| Formula | Space group | Method | N(E) within ~0.4 eV of E_F [states/eV per atom] |
|---|---|---|---|
| Ti2HfScSb2 | I4mm, no. 107 | PBEsol | 0.821 |